DFT results

RuH2(PF3)3(ads) → RuH2(PF3)2(ads) + PF3(ads) on RuAl(100) with Al termination was studied in harmonic transition-state theory on optB88-vdW//rev-vdW-DF2 (remark: the same calculation in rev-vdW-DF2 missed its lab check on barriers), where its base-10 logarithm of the forward reaction rate constant in s⁻¹ at 200 °C equals 8.9, its base-10 logarithm of the forward reaction rate constant in s⁻¹ at 300 °C equals 9.6 and its base-10 logarithm of the forward reaction rate constant in s⁻¹ at 400 °C equals 10.1.